Simulation summary

Cs2Ti(BO3)2 (R-3m, #166) was studied in DFT (r2SCAN), where its volume equals 15.6 Å3/atom.
Within DFT (r2SCAN), the Mg-Hf-Au compound MgHfAu6 (C2/m, #12) is found to have a bare intraband plasma frequency ħω_p of 4.53 eV, a smallest eigenvalue of the unscreened plasma frequency tensor of 3.76 eV, a plasmonic FOM (−Re ε/Im ε) at 633 nm of 0.34, a solar absorptance of an opaque sample of 37 %, a visible transmittance T_vis at a film thickness of 10 nm of 22 % and a spectral extent of optical hyperbolicity of 0.00 eV.
Within r2SCAN shifted to the HSE06 gap, Li2TaNbS4 (lithium tantalum niobium sulfide) (P-6m2, #187) is found to have a RI (long-wavelength limit) of 3.32, an ε∞ of 11.0, a 589 nm refractive index of 4.57, an optical birefringence (λ → ∞) of 0.757, a Δn(589 nm) of 2.031 and an energy at which direct absorption first reaches 1 per micrometre of 1.84 eV.
the Ba-Mg-Zn compound Ba2MgZn2 (C2/c, #15) was studied in DFT (r2SCAN), where its mean Ba Bader volume equals 32.7 Å³, its mean Mg Bader volume equals 25.1 Å³ and its mean Zn Bader volume equals 36.2 Å³.
Within r2SCAN shifted to the HSE06 gap, YRhO3 (yttrium rhodium oxide) (Cmcm, #63) is found to have an energy at which direct absorption first reaches 1 per micrometre of 3.20 eV, a theoretical optical absorption onset relative to Eg of 0.18 eV, an energy at which direct absorption first reaches 10 per micrometre of 3.90 eV, a direct absorption coefficient at 589 nm of 0.00 per μm and a η_max of an ideal 0.5 μm thick solar cell (direct transitions only) of 2.6 %.
(C6H10O4N2)Cl2 (P-1, #2) was studied in r2SCAN+rVV10, where its size of the Cl NMR quadrupolar coupling CQ equals 4.49 MHz and its highest NQR transition frequency for Cl equals 2.45 MHz.
CsNp3O9 (cesium neptunium oxide) (P-1, #2) was studied in r2SCAN+U, where its mean Bader effective charge QB of Cs equals 0.92 e, its mean Bader effective charge QB of Np equals 2.86 e and its mean Bader effective charge QB of O equals -1.06 e.
Within hybrid DFT (HSE06), In2SiF6 (Fmmm, #69) is found to have a theoretical smallest direct band-gap energy Eg,dir of 3.77 eV and a theoretical Eg^SOC of 3.00 eV.
Within DFT (r2SCAN), Zr8N7 (zirconium nitride) (C2/m, #12) is found to have a DOS at EF of 0.30 per eV per atom.
Within r2SCAN+rVV10, Rb3Sr2NpSe6 (rubidium strontium neptunium selenide) (C2/m, #12) is found to have a mean Bader effective charge QB of Rb of 0.79 e, a mean Bader effective charge QB of Sr of 1.50 e, a mean Bader effective charge QB of Np of 1.93 e and a mean Bader effective charge QB of Se of -1.22 e.
Within DFT (r2SCAN), Pt6ZnIn (P4/mmm) (remark: metallic, and in good metals electrons carry most of the heat) is found to have a bulk modulus divided by modulus of rigidity of 3.23, a vl of 4.21 km/s, a transverse elastic wave velocity vt of 1.97 km/s, an average speed of sound of 2.22 km/s, a Debye temperature of 265 K and a minimum lattice thermal conductivity of 0.73 W m-1 K-1.
Mn7(HPO4)4(PO4)2 (P-1, #2) was studied in r2SCAN+U, where its mean Bader effective charge QB of Mn equals 1.61 e, its mean Bader effective charge QB of H equals 0.66 e, its mean Bader effective charge QB of P equals 3.88 e and its mean Bader effective charge QB of O equals -1.55 e.
Within r2SCAN+U, ZnCoMnF6 (zinc cobalt manganese fluoride) (P-31c, #163) is found to have a net spin moment of 0.22 Bohr magnetons per atom.
Within r2SCAN+rVV10, C14H13AgClN5O4 (P2_1/m, #11) is found to have an E_above_hull of 510 meV/atom, an energy of cohesion of 4.67 eV/atom and a mass per unit volume of 1.95 g/cc.
Within DFT (r2SCAN), K4Er3InO8 (R-3m) is found to have an electron mass m* in the basal (ab) plane of 0.35 m₀ and a me* along c of 0.54 m₀.
ZnCrO3 (zinc chromium oxide) (C2/c, #15) was studied in r2SCAN+U, where its effective electron mass in the b direction equals 4.7 m₀, its electron effective mass at 2° from the c axis equals 5.4 m₀ and its electron effective mass at 2° from the normal to the bc plane equals 15 m₀.
Within r2SCAN+rVV10, K4Np3VS8 (potassium neptunium vanadium sulfide) (R-3m, #166) is found to have a theoretical energy gap Eg in the insulating spin channel of 3.19 eV.
Within r2SCAN+U, Zn3MnF8 (Cm) is found to have an E_above_hull of 69 meV/atom and a mass per unit volume of 4.03 g/cc.
Within DFT (r2SCAN), Ta2Co3Ni2 (C2/m) is found to have a Ta local moment of -0.17 Bohr magnetons and a Ni local moment of 0.04 Bohr magnetons.
YMgSc4Se8 (R3m) was studied in r2SCAN+rVV10, where its bare intraband plasma frequency ħω_p equals 1.85 eV, its lowest plasmon frequency equals 17.29 eV, its solar absorptance of an opaque sample equals 79 %, its visible transmittance T_vis at a film thickness of 10 nm equals 85 %, its spectral extent of optical hyperbolicity equals 0.00 eV and its ⟨ε2^inter⟩ (800–2500 nm) equals 1.3.
MoMn2GaN (molybdenum manganese gallium nitride) (P4/mmm, #123) was studied in DFT (r2SCAN), where its electric field gradient Vzz at Mo equals -14.8 ×10²¹ V/m², its asymmetry parameter of the electric field gradient at Mo equals 0.01, its size of the Mo NMR quadrupolar coupling CQ equals 7.87 MHz, its highest NQR transition frequency for Mo equals 2.36 MHz, its electric field gradient Vzz at Mn equals -6.59 ×10²¹ V/m² and its asymmetry parameter of the electric field gradient at Mn equals 0.24.
Within r2SCAN+U+rVV10 shifted to the HSE06 gap, Tl2WOF5 (I4mm, #107) is found to have a RI (long-wavelength limit) of 1.85, an ε∞ of 3.41, a 589 nm refractive index of 1.89, an optical birefringence (λ → ∞) of 0.100, a Δn(589 nm) of 0.109 and a Vd of 27.
K4HgP2 (R-3m) was studied in r2SCAN+rVV10, where its mean Bader effective charge QB of K equals 0.76 e, its mean Bader effective charge QB of Hg equals -0.35 e and its mean Bader effective charge QB of P equals -1.33 e.
Na2YbMoO4(PO4) (Ibca, #73) was studied in hybrid DFT (HSE06), where its theoretical smallest direct band-gap energy Eg,dir equals 4.99 eV.
HgCo(SeCN)4 (cobalt mercury tetraselenocyanate) (I-4, #82) was studied in DFT (r2SCAN), where its electric field gradient Vzz at N equals -3.49 ×10²¹ V/m², its asymmetry parameter of the electric field gradient at N equals 0.46, its size of the N NMR quadrupolar coupling CQ equals 1.72 MHz, its highest NQR transition frequency for N equals 1.49 MHz, its electric field gradient Vzz at Se equals 52.3 ×10²¹ V/m² and its asymmetry parameter of the electric field gradient at Se equals 0.65.
Cs3SbBr6 (P42/m) was studied in r2SCAN+rVV10, where its second-order elastic constant C16 equals -1.8 GPa.
Within r2SCAN+rVV10, Cs2CuVS4 (cesium copper vanadium sulfide) (Fddd, #70) is found to have a nearest-neighbour bond length d(V–S) of 2.17 Å, a nearest-neighbour bond length d(Cu–S) of 2.28 Å and a nearest-neighbour bond length d(Cs–S) of 3.48 Å.
Within DFT (r2SCAN), the Sc-Ni-Ru compound Sc3Ni2Ru (P4/mmm, #123) is found to have a spectral reflectance R(λ) at 450 nm of 39 %, a spectral reflectance R(λ) at 550 nm of 36 %, a spectral reflectance R(λ) at 633 nm of 47 % and a spectral reflectance R(λ) at 650 nm of 49 %.
Within DFT (r2SCAN), In2SnO5 (indium tin oxide) (Pnma, #62) is found to have a r2SCAN-calculated gap in the absence of spin-orbit effects of 1.60 eV.
the Sr-Ag-Zn compound SrAg9Zn3 (C2/m, #12) was studied in DFT (r2SCAN), where its free-carrier plasma frequency equals 6.00 eV, its r.m.s. Fermi speed equals 8.86 ×10⁵ m/s, its ρ0 × λ equals 12.7 ×10⁻¹⁶ Ω m², its plasma frequency along the direction where it is lowest equals 5.80 eV, its maximum Drude plasma frequency equals 6.22 eV and its product of resistivity and electron mean free path along the most favourable axis equals 11.7 ×10⁻¹⁶ Ω m².
Within DFT (r2SCAN), the La-Sc-Mg-In compound LaScMgIn (F-43m, #216) is found to have a formation enthalpy of -0.35 eV/atom.
Ni2SnTe2 (P63/mmc) was studied in r2SCAN+rVV10, where its free-carrier plasma frequency equals 4.45 eV, its r.m.s. Fermi speed equals 5.11 ×10⁵ m/s, its ρ0 × λ equals 13.8 ×10⁻¹⁶ Ω m², its plasma frequency along the direction where it is lowest equals 2.67 eV, its maximum Drude plasma frequency equals 5.11 eV and its product of resistivity and electron mean free path along the most favourable axis equals 10.7 ×10⁻¹⁶ Ω m².